[PBEsol Born-Oppenheimer dynamics with relativistic knock-on kinematics] Ge knocked out of SiC at −2% strain: least electron energy that displaces = 527 keV
[r2SCAN] Ba2Pd2Pb (110) surface (C2/c): work function = 1.9 eV
[HSE06] InSb2O4Cl (P4/mmm): calculated least direct gap = 2.67 eV
[r2SCAN] Si: the Si(001) surface with 1 B and 3 Ge added, and 1 Si removed, structure 051fba: energy from the start = -2.37 eV
[HSE06] TiSi2N4 (P-3m1): calculated band gap = 1.6 eV
[r2SCAN] Rb4TiO4 (P-421c): volume = 21 Å³ per atom
[HSE06] Rb2Pt3S4 (Fmmm): calculated least direct gap = 2.58 eV
[DD-r2SCANH with spin-orbit coupling] 3R-AgAlO2: excess of the least direct gap over the band gap by DD-r2SCANH = 1.37 eV
[r2SCAN+D4] Ag2HfBr6 (R-3): density = 5.58 g/cm³, energy above competing phases = 3 meV/atom
[HSE06+D3] CuGaI2 (P3m1): volume = 30 Å³ per atom
[the study of adsorption in HSE06+D4 (starting from r2SCAN+rVV10's structures)] NaHoCl4 (11-1) surface (P-1): adsorption energy of CO by HSE06+D4 = -0.45 eV
[r2SCAN] Pr3Lu2Pt3 (P63/mcm): energy of formation = -1.0 eV per atom